Within r²SCAN+rVV10 on rev-vdW-DF2 geometries, an ordered monolayer of the sulfonic acid C10H5F17O3S (R-SO3H → RSO3* + H*, R = 1H,1H,2H,2H-perfluorodecyl, H* on a surface anion) on uncoated rutile-phase TiO2(110) (remark: this kind of calculation missed its lab check; sensitive to the slab's thickness) is found to have a packing density with the lowest energy per molecule among 2.09, 2.61 and 3.49 of 2.09 molecules/nm².
An ordered monolayer of the thiol C4H10S (R-SH → RS* + ½ H2, R = butyl) on bare (001) facet of the β polymorph of Mo2N was studied in r²SCAN+rVV10 on rev-vdW-DF2 geometries (remark: this kind of calculation missed its lab check; r2SCAN+rVV10's magnetism here may be an artefact), where its grafting density that minimizes the energy per molecule (candidates 3.69 and 5.54) equals 3.69 molecules/nm².
Within BEEF-vdW on rev-vdW-DF2 geometries, an ordered monolayer of the thiol C8H18S (R-SH → RS* + H*, R = octyl, H* on a surface anion) on bare tetragonal SrTiO3(001), SrO-ended (remark: this kind of calculation missed its lab check; at one density or more, protons moved, so the layer isn't quite the equation's product) is found to have a grafting density that minimizes the energy per molecule (candidates 3.3 and 4.95) of 3.30 molecules/nm².
An ordered monolayer of the thiol C8H18S (R-SH → RS* + ½ H2, R = octyl) on clean Al(111) single-crystal surface was studied in BEEF-vdW on rev-vdW-DF2 geometries (remark: this kind of calculation missed its lab check), where its packing density with the lowest energy per molecule among 3.63, 4.15 and 4.84 equals 3.63 molecules/nm².
Within BEEF-vdW on rev-vdW-DF2 geometries, an ordered monolayer of the thiol C11H24OS (R-SH → RS* + ½ H2, R = 11-hydroxyundecyl) on clean Ag(111) single-crystal surface (remark: this kind of calculation missed its lab check; without the metal adatoms that real thiolates bind) is found to have a packing density with the lowest energy per molecule among 3.97, 4.63 and 5.56 of 4.63 molecules/nm².
Within optB88-vdW on rev-vdW-DF2 geometries, an ordered monolayer of the thiol C11H22S (R-SH → RS* + ½ H2, R = undec-10-enyl) on bare (100)-oriented TiN surface (remark: this kind of calculation missed its lab check) is found to have a packing density with the lowest energy per molecule among 3.2, 3.74 and 4.48 of 4.48 molecules/nm².
An ordered monolayer of the amine C8H19N (R-NH2 → RNH2*, R = octyl) on bare WC(0001), ending in W was studied in r²SCAN+rVV10 on rev-vdW-DF2 geometries (remark: this kind of calculation missed its lab check), where its packing density with the lowest energy per molecule among 3.9, 4.55 and 5.47 equals 3.90 molecules/nm².
Within r²SCAN+rVV10 on rev-vdW-DF2 geometries, an ordered monolayer of the alcohol C18H38O (R-OH → RO* + H*, R = octadecyl, H* on a surface anion) on bare (100)-oriented MgO surface (remark: this kind of calculation missed its lab check; at one density or more, protons moved, so the layer isn't quite the equation's product) is found to have a packing density with the lowest energy per molecule among 3.25, 3.79 and 4.55 of 4.55 molecules/nm².
An ordered monolayer of the amine C8H19N (R-NH2 → RNH2*, R = octyl) on clean Ir(111) single-crystal surface was studied in r²SCAN+rVV10 on rev-vdW-DF2 geometries (remark: this kind of calculation missed its lab check), where its packing density with the lowest energy per molecule among 3.93, 4.49 and 5.24 equals 3.93 molecules/nm².
Within r²SCAN+rVV10 on rev-vdW-DF2 geometries, an ordered monolayer of the carboxylic acid C5H10O2 (R-COOH → RCOO* + ½ H2, R = butyl) on clean Re(0001) single-crystal surface (remark: this kind of calculation missed its lab check) is found to have a packing density with the lowest energy per molecule among 3.81, 4.36 and 5.08 of 4.36 molecules/nm².
Within BEEF-vdW on rev-vdW-DF2 geometries, an ordered monolayer of C6H6O (R-OH → RO* + H*, R = phenyl, H* on a surface anion) on uncoated rutile-phase SnO2(110) (remark: this kind of calculation missed its lab check; sensitive to the slab's thickness) is found to have a packing density with the lowest energy per molecule among 2.33, 3.11 and 4.66 of 2.33 molecules/nm².
Within r²SCAN+rVV10 on rev-vdW-DF2 geometries, an ordered monolayer of the phosphonic acid C11H23O3P (R-PO(OH)2 → RPO3H* + ½ H2, R = undec-10-enyl) on bare NiAl(110) (remark: this kind of calculation missed its lab check) is found to have a grafting density that minimizes the energy per molecule (candidates 3.46 and 4.33) of 4.33 molecules/nm².